Computed values

1. 1T-hafnium disulfide, Sr incorporated on the Hf sublattice (SrHf): r2SCAN+rVV10 shortest Sr–S separation, defect charge +2 2.97 Å, Sr off-site displacement, q = +2 2.13 Å, shortest Sr–S separation, defect charge 0 2.75 Å, Sr off-site displacement, q = 0 1.39 Å, shortest Sr–S separation, defect charge -2 2.78 Å, Sr off-site displacement, q = -2 0.05 Å